First-principles data

r2SCAN predicts that FeNiGaAl (Pmmm) has a highest spin moment in any atom-centred sphere of 2.04 Bohr magnetons.
r2SCAN predicts that Ba3YGa2O8 (C2/m, No. 12) has a calculated bandgap of 1.38 eV.
r2SCAN predicts that BaMo2TeO9 (P2_1, No. 4) has a second-order elastic constant C44 of 35.0 GPa, a second-order elastic constant C55 of 27.5 GPa, a second-order elastic constant C66 of 25.9 GPa, a second-order elastic constant C15 of 0.3 GPa, a second-order elastic constant C25 of 3.7 GPa and a second-order elastic constant C35 of -1.8 GPa.
r2SCAN predicts that Ni2Rh4Sn2B (I4/mmm, No. 139) has a volume magnetization μ0M of 0.092 T and a spin polarisation P(EF) of -66 %.
r2SCAN+rVV10 predicts that CH3NH3SnBr3 (Pm, No. 6) has a Vzz at the C nucleus of 4.47 ×10²¹ V/m² and an EFG asymmetry parameter η at the C site of 0.01.
r2SCAN gives LiCa2Rh2 (Immm) a magnitude of CQ(Ca) of 2.78 MHz, a position of the highest-frequency peak in the calcium NQR spectrum of 0.551 MHz, a Vzz at the Rh nucleus of -0.67 ×10²¹ V/m² and an EFG asymmetry parameter η at the Rh site of 0.49.
r2SCAN predicts that CsCa(CO3)2 (C2/c, No. 15) has an atomic volume of 15.8 Å3/atom.
r2SCAN predicts that Hf2MnPt (P4/mmm, No. 123) has a ΔEf of -0.54 eV atom⁻¹.